First-principles data

We ran HISS on a (001)-oriented surface of intermetallic Fe₄Pd₄Ni (space group I4/mmm, no. 139) (d_slab = 5.4 Å) (remark: doubtful: the run may have ended in a false, metastable or unconverged electronic or spin state) and found that its E_vac − E_F is 4.12 eV.